We ran DFT-r2SCAN on a Cl interstitial (Cl_i) in amorphous Si0.4286N0.5714 (mean over sites) (remark: the same calculation in HSE06 failed its lab check in oxides; a learned potential made the glass) and found that its transition level above valence band (+1/0) is 0.58 eV, its transition level above valence band (0/-1) is 0.44 eV and its transition level above valence band (+1/-1) is 0.51 eV.

When As on Si's site in amorphous Si2N2O (mean over sites) is calculated with DFT-r2SCAN (remark: the same calculation in HSE06 failed its lab check in oxides; a learned potential made the glass), the transition level above valence band (+1/0) is 0.82 eV, the transition level above valence band (0/-1) is 0.85 eV and the transition level above valence band (+1/-1) is 0.83 eV.

When substitutional Tl on the Si site (Tl_Si) in amorphous O66.67Si33.33 (mean over sites) is calculated with DFT-r2SCAN (remark: the same calculation in HSE06 failed its lab check; a learned potential made the glass), the transition level above valence band (0/-1) is 1.31 eV and the transition level above valence band (-1/-2) is 5.40 eV.

When substitutional C on the Al site (C_Al) in amorphous Al40O60 (mean over sites) is calculated with DFT-r2SCAN (remark: the same calculation in HSE06 failed its lab check; a learned potential made the glass), the transition level above valence band (+1/0) is 3.03 eV, the transition level above valence band (0/-1) is 2.33 eV and the transition level above valence band (+1/-1) is 2.68 eV.

We ran DFT-r2SCAN on Ce on W's site in amorphous WO3 (mean over sites) (remark: the same calculation in HSE06 failed its lab check; a learned potential made the glass) and found that its transition level above valence band (0/-1) is 1.60 eV, its transition level above valence band (-1/-2) is 0.49 eV, its transition level above valence band (-2/-3) is 2.48 eV and its transition level above valence band (0/-2) is 1.04 eV.

We ran DFT-HSE06 on substitutional Si on the Al site (Si_Al) in amorphous Al20La20O60 (mean over sites) (remark: this method failed its lab check; a learned potential made the glass; the carrier often lies away from the defect) and found that its transition level above valence band (+1/0) is 4.74 eV, its transition level below conduction band (+1/0) is 0.53 eV, its transition level above valence band (0/-1) is 4.46 eV and its transition level below conduction band (0/-1) is 0.81 eV.

When a Br interstitial (Br_i) in amorphous O66.67Zr33.33 (mean over sites) is calculated with DFT-HSE06 (remark: this method failed its lab check; a learned potential made the glass), the transition level above valence band (+1/0) is 2.62 eV, the transition level below conduction band (+1/0) is 2.59 eV, the transition level above valence band (0/-1) is 1.41 eV, the transition level below conduction band (0/-1) is 3.80 eV, the transition level above valence band (+1/-1) is 2.02 eV and the transition level below conduction band (+1/-1) is 3.19 eV.

We ran DFT-r2SCAN on interstitial Fe in amorphous TiO2 (mean over sites) (remark: the same calculation in HSE06 failed its lab check; a learned potential made the glass) and found that its transition level above valence band (+4/+3) is 0.71 eV, its transition level above valence band (+3/+2) is 1.83 eV, its transition level above valence band (+2/+1) is 2.77 eV and its transition level above valence band (+1/0) is 2.95 eV.

We ran DFT-r2SCAN on substitutional Cr on the Al site (Cr_Al) in amorphous Al25Hf12.5O62.5 (mean over sites) (remark: the same calculation in HSE06 failed its lab check; a learned potential made the glass) and found that its transition level above valence band (+3/+2) is 0.11 eV, its transition level above valence band (+2/+1) is 0.54 eV, its transition level above valence band (+1/0) is 1.62 eV and its transition level above valence band (0/-1) is 3.35 eV.

We ran DFT-HSE06 on substitutional Sn on the Hf site (Sn_Hf) in amorphous Hf33.33O66.67 (mean over sites) (remark: this method failed its lab check; a learned potential made the glass) and found that its transition level above valence band (0/-1) is 4.44 eV, its transition level below conduction band (0/-1) is 1.17 eV, its transition level above valence band (-1/-2) is 3.11 eV, its transition level below conduction band (-1/-2) is 2.50 eV, its transition level above valence band (0/-2) is 3.78 eV and its transition level below conduction band (0/-2) is 1.84 eV.

We ran DFT-HSE06 on Te on Si's site in amorphous Si4O5N2 (mean over sites) (remark: this method failed its lab check in oxides; a learned potential made the glass; HSE06 spreads holes too much in silica; the carrier often lies away from the defect) and found that its transition level above valence band (+1/0) is 0.56 eV and its transition level below conduction band (+1/0) is 4.89 eV.

We ran DFT-r2SCAN on substitutional Mn on the Ge site (Mn_Ge) in amorphous Ge33.33O66.67 (mean over sites) (remark: the same calculation in HSE06 failed its lab check; a learned potential made the glass) and found that its transition level above valence band (+1/0) is 1.43 eV, its transition level above valence band (0/-1) is 2.67 eV and its transition level above valence band (-1/-2) is 4.32 eV.